tetragonal MgZnCl4 [I-4, No. 82] / HSE06 (remark: doubtful: it includes the strain energy of another functional's geometry) / ΔE_mix vs. I-42d ZnCl2 and I-42d MgCl2 1.340 meV atom⁻¹